{"formula": "Al(NMe2)3 adsorbed on bare Rh(111)", "case": "molecular adsorption, coverage 1.01 nm⁻²", "xc": "vdW-DF2", "min. d(Al–Rh), adsorbate Al to surface Rh [Å]": 2.61}
{"formula": "Al(CH2CHCH2)(C2H5)2 adsorbed on RhAl(110) exposing both Al and Rh atoms", "xc": "rev-vdW-DF2", "minimum bond length from adsorbed-species aluminum to surface rhodium [Å]": 2.56, "shortest bond from adsorbate Al to surface Al [Å]": 2.63, "minimum bond length from adsorbed-species carbon to surface rhodium [Å]": 2.22, "minimum bond length from adsorbed-species carbon to surface aluminum [Å]": 2.47, "longest Al–C bond in the adsorbed species [Å]": 2.29, "maximum C-C bond length within the adsorbate [Å]": 1.54}